We ran r2SCAN on Cl hopping between interstitial positions in orthorhombic Mo2C [Pbcn, orthorhombic] (highest saddle point for 3D diffusion, Cl coordinated by 4 Mo and 3 C, host C displaced from lattice sites) and found that its closest Cl-Mo contact is 2.17 Å, its closest Cl-C contact is 2.57 Å, its distance from Cl to the nearest occupied ideal Mo lattice site is 1.70 Å and its d(Cl–nearest vacant C site) is 1.8 Å.